When a neutral cesium vacancy defect in cubic cesium tin(IV) iodide (space group Fm-3m, cubic) (calculated in a cell of 36 atoms) is calculated with DFT (PBE), the mean outward shift of the defect site's first shell of neighbours is 0.063 Å and the largest shift of a host atom is 0.066 Å.
We ran DFT (r2SCAN) on orthorhombic Pb2Si2Ge3C (space group Fmm2, orthorhombic) (remark: doubtful: it includes the strain energy of another functional's geometry) and found that its energy of mixing from PbSiGe2 and PbSiC2 in the P-4m2 structure is 105.8 meV/atom.